First-principles data

Q: What does DD-PBE0 on HSE06 geometries give for C at an interstitial site in β-gallia (charge +1, spin 1/2, about C1 symmetry, nucleus: O with 1 C at 1.34 Å and 2 Ga at 1.93 to 2.05 Å, 1.34 Å from the atom with the most spin) (remark: this charge is never the stable one; the sign means little, as η is near 1)?
A: The ¹⁷O NQCC is 7.34 MHz.

Task: estimate the GGA-PBEsol result for the band of the bend of OH bonded to Hf and Si (mixed with the Si-O stretch of OH bonded to Si; bend of OH bonded to Si; the higher in wavenumber of 2 such; 2 modes per cell) at the reacting site before the step Hf-O-H* + SiCl4 → Hf-O-SiCl3* + HCl (earlier: HfCl4 binds at O-H and loses Cl as HCl, then H2O replaces the grafted group's Cl with OH, releasing HCl (three times)) on hydroxylated α-cristobalite SiO₂(101) (single silanols, 4.9 OH/nm²) (1.6 nm² surface cell) (remark: not checked against measurements).
Answer: IR band intensity per simulation cell (electric field along the surface normal) 230 km/mol

Q: What does r²SCAN+rVV10 give for the reaction In-O + H2S → In-SH + H-O of one molecule with one In-O bond in a-In₂O₃ (prior to adsorption, one representative bond of length 2.14 Å between the In to be attacked (bound to 6 O) and the leaving O (bound to 3 In, at 100° and 118° to the bond)) (remark: a learned potential made the glass)?
A: The net charge on the attacked In by Bader partitioning is 1.94 e and the net Bader charge on the departing O is -1.28 e.

Q: What does LC-ωPBE-D3(BJ)/SMD//B3LYP-D4 give for the aqueous cleavage of the Si-O bond of Si(CH3)(OH)2-OSiH3 (a cluster model of a low-k organosilicate) by H2O2 (keeping its O-O bond) (3 additional explicit water molecules, 1 M etchant, associative pathway, not the lowest path found) (remark: this method missed its lab check)?
A: The ΔG‡(25 °C, largest rise from reactants or any earlier minimum) is 104.0 kJ mol⁻¹.

Task: estimate the RPBE on rescaled r²SCAN geometries result for F trapped at a vacancy of C in VC [Fm-3m] (F next to 6 V and 12 C, including the vacancy's formation, F taken from HF with release of H2, removed C referred to the pure element) (remark: not checked against measurements; run without spin, though r2SCAN would give the crystal moments).
Answer: E_sol (no ZPE) -0.06 eV and impurity solution energy after r2SCAN zero-point correction -0.12 eV

Q: What does RPBE//rev-vdW-DF2 give for the surface reaction CH₃CH₂I_ads → CH₃CHI_ads + H_ads on Mo(110) with 10.7 × 10¹⁴ cm⁻² of preadsorbed F (supercell area of 1.12 nm²) (remark: the layer rearranges into a higher form than its reference, and a lower one may exist; an adsorbed state may be short-lived; the layer has a lower arrangement that the search missed)?
A: The reverse E_a relative to isolated adsorbed products is 1.10 eV.

Q: What does HSE06 ΔSCF on r²SCAN+rVV10 geometries give for a C atom (bonded to 3 H and N; one of 6 alike) of intact adsorbed SiH(NMe2)3 on bare monoclinic HfO2(-111) (coverage 0.76 per nm²) (remark: not checked against measurements)?
A: The ΔBE(C 1s) vs. C bonded to 3 H and N in SiH(NMe2)3(g) is -0.31 eV.

Q: What does r²SCAN+rVV10 give for the band of the O-H stretch of OH bonded to Si (5 modes per cell) at the reacting site before the step O-H* + SiMe3(NMe2) → O-SiMe3* + HNMe2 on OH/Si(111) at 1 ML coverage (one OH atop each surface Si) (1.2 nm² surface cell) (remark: an idealized termination)?
A: The average bond length for the stretching mode is 0.964 Å and the k_∥ (Cartesian, interatomic, along the bond) is 48.8 eV/Å².